DFT results

Calculations on Ca5Nb4O15 [P-3m1] with r2SCAN shifted to the HSE06 gap yield a n(E ⊥ c) at 589 nm of 2.20 and a refractive index n$_c$ at 589 nm of 2.11.
Calculations on MgPd$_3$ [Pmmn] with r2SCAN yield a Pd 4d orbital occupancy per atom of 9.5 and a Pd 4d-band center vs. E$_F$ (occupied states) of -2.48 eV.
With r2SCAN, we obtain for Sm$_2$Ni$_3$Si$_5$ [Ibam] a Fermi-level density of states of 0.24 per eV per atom.
With r2SCAN, we obtain for LaYPtZn [Amm2] a ħω_p (intraband, unscreened) of 3.58 eV, a minimum unscreened ħω_p over polarizations of 2.97 eV, an energy of the lowest plasmon mode of 9.68 eV, a plasmonic figure of merit −ε′/ε″ at 633 nm of 0.74, a solar absorptance at zero transmittance of 39 % and a luminous transmittance T$_{lum}$ for a 10 nm thin film of 43 %.
With r2SCAN+rVV10, we obtain for RbTl$_2$Sn$_2$Cl$_7$ [Imm2] a Bader volume averaged over Rb sites of 30.9 Å³, a Bader volume averaged over Tl sites of 32.6 Å³, a Bader volume averaged over Sn sites of 22.8 Å³ and a Bader volume averaged over Cl sites of 34.2 Å³.
Calculations on Zr$_2$VRh$_5$ [Pbam] with r2SCAN yield a Bader volume averaged over Zr sites of 12.0 Å³, a Bader volume averaged over V sites of 9.8 Å³ and a Bader volume averaged over Rh sites of 17.9 Å³.
Calculations on Ag$_2$Zn$_2$Ga$_7$ [C2/c] with r2SCAN yield an E$_f$ of 0.1 eV atom⁻¹.
Calculations on Na$_2$ErBiS$_4$ [P2/m] with r2SCAN shifted to the HSE06 gap yield a refractive index extrapolated to infinite wavelength of 2.53, a high-frequency dielectric constant ε$_∞$ of 6.39, an index of refraction at 589 nm of 2.72, an optical birefringence (λ → ∞) of 0.193, a Δn(589 nm) of 0.253 and an Abbe number of 10.
Calculations on WO3 [Pbcn] with r2SCAN yield a m$_e$* (DOS) of 1.3 m0, an effective density of states at the conduction band edge at 300 K of 3.6e+19 cm^-3, a CB1–CB2 separation of 0.00 eV, an effective mass of holes of 2.9 m0, a hole density-of-states effective mass of 6.0 m0 and an effective valence band density of states (300 K) of 3.7e+20 cm^-3.
Calculations on KBa$_3$IrO$_6$ [R$\bar{3}$c] with r2SCAN yield a m$_e$* (DOS) of 17 m0, an effective density of states at the conduction band edge at 300 K of 1.8e+21 cm^-3, an E(next same-spin CB) − E(lowest CB) of 0.00 eV, an effective mass of holes of 15 m0, a hole density-of-states effective mass of 13 m0 and an effective valence band density of states (300 K) of 1.1e+21 cm^-3.
Calculations on Sc$_2$SbS [R3m] with r2SCAN yield an imaginary part of the interband dielectric function at 3 eV of 9.9 and an imaginary part of the interband dielectric function at 5 eV of 7.1.
With r2SCAN, we obtain for Co3NiSb12 [R-3] a Co 3d orbital occupancy per atom of 8.0, a Co 3d-band center vs. E$_F$ (occupied states) of -2.20 eV, a Ni 3d orbital occupancy per atom of 8.9, a Ni 3d-band center vs. E$_F$ (occupied states) of -2.88 eV, a Sb 5s orbital occupancy per atom of 1.7 and a Sb 5s-band center vs. E$_F$ (occupied states) of -9.78 eV.
With r2SCAN+rVV10, we obtain for Fr$_2$YCuCl$_6$ [Fm$\bar{3}$m] an average volume per atom of 28 Å3/atom.
With r2SCAN, we obtain for Ca$_3$Y$_2$Sb$_3$O$_{14}$ [C2/m] a bulk modulus B$_0$ of 146 GPa.
Calculations on HfV$_2$Ru$_5$B$_2$ [P4/mbm] with r2SCAN yield a size of the spin moment per vanadium atom with spin-orbit interaction included of 0.76 Bohr magnetons.
With r2SCAN+rVV10, we obtain for ordered GeSe$_{0.25}$S$_{0.75}$ [P$\bar{1}$] a stiffness matrix element C$_{45}$ of 2.0 GPa, a stiffness matrix element C$_{46}$ of -0.2 GPa and a stiffness matrix element C$_{56}$ of 0.0 GPa.